With r2SCANh, we obtain for Sn₃GeTe₄ in R3m, rhombohedral a magnetic moment per atom of 0.00 μB/atom. Calculations on the (112̄2) facet of V₂Ti₃Ge₃ in P6₃/mcm, hexagonal with r²SCAN yield an E_surf of 2.04 J m-2. Calculations on the (100) facet of Co₆Mn₅Ge in Immm, orthorhombic with r²SCAN yield a vacuum work function of 4.41 eV. Calculations on W₁₂Sc₇FeO₄₈ in P1, triclinic with r²SCAN yield a volumetric mass density of 4.50 g/cm³, a formation energy ΔE_cp relative to the most competing phases of 7 meV/atom and a cohesive energy of the solid of 6.60 eV atom⁻¹. With r²SCAN, we obtain for the (0001) facet of corundum-type titanium(III) oxide in R3̄c, rhombohedral an E_surf of 1.83 J m-2. With HSE06, we obtain for Be₂CdTe₃ in Fdd2, orthorhombic a calculated band gap E_g of 2.69 eV. Calculations on ZnSe in P63mc with r2SCAN+rVV10 yield a formation energy from the elements of -0.83 eV atom⁻¹. When ZnSe (F-43m) is measured, the formation enthalpy is -163 kJ/mol (298 K). With r2SCAN+rVV10, we obtain for Re₃Na₂Se₆ in C2/c, monoclinic a formation energy from the elements of -0.70 eV atom⁻¹. Calculations on Pb₂CdGd in P4/mmm, tetragonal with r²SCAN yield a bulk modulus B_0 of 57 GPa. Calculations on SnCdNa₂S₄ in I4̄, tetragonal with r²SCAN yield an average volume per atom of 26.7 Å^3/atom. With r²SCAN, we obtain for HfZn3 in Cmcm a shear modulus of 41 GPa and a modulus of elasticity in tension of 111 GPa. With PBEsol, we obtain for HfSc in P6̄m2, hexagonal a formation energy from the elements of 0.01 eV atom⁻¹. With r²SCAN, we obtain for the (212) facet of Sn₂AgSc in P4/mmm, tetragonal a vacuum work function of 4.07 eV. Calculations on ZnCs₂Se₂ in Ibam, orthorhombic with G0W0 with spin-orbit coupling yield a calculated band gap E_g of 3.88 eV. With r2SCAN+rVV10, we obtain for BiNaSeS in C2/m, monoclinic a shear modulus of 23 GPa and a modulus of elasticity in tension of 57 GPa. Calculations on Ba2ZnO3 in C2/c with HSE06 yield a calculated direct gap E_g^dir of 4.44 eV, a bandgap calculated with spin–orbit coupling (SOC) of 4.43 eV, a volumetric mass density of 6.15 g/cm³ and a formation energy ΔE_cp relative to the most competing phases of -18 meV/atom.